[DFT-PBEsol] KAg2Sb (Fm-3m): elastic constant C44 = 13.40 GPa, Poisson's ratio (Hill average) = 0.393, longitudinal speed of sound in a polycrystal = 3.043 km/s, transverse speed of sound in a polycrystal = 1.280 km/s, elastic Debye temperature = 152.7 K
[DFT-HSE06] TiCuZnAl (#216): calculated band gap = 0.00 eV
[DFT-r2SCAN] Sc₄Mo₄Sn₃Ge (#107): volume = 19.6 Å³ per atom
[DFT-r2SCAN] AlB₄N₅ (#44), (001) plane strained biaxially by +2%, remaining dimensions unchanged: calculated smallest direct gap = 3.841 eV